Calculated properties

## gaseous CrCp(CO)2(NO), name: dicarbonyl(cyclopentadienyl)(nitrosyl)chromium
ωB97X-D3(BJ) results
shortest center-to-ligand Cr-C distance: 1.865 Å
maximum centre-to-ligand Cr–C distance: 2.198 Å
Cr–N distance: 1.656 Å
C–Cr–C angle: 92 deg
minimum C–Cr–Cp angle: 120 deg
max ∠(C–Cr–Cp): 121 deg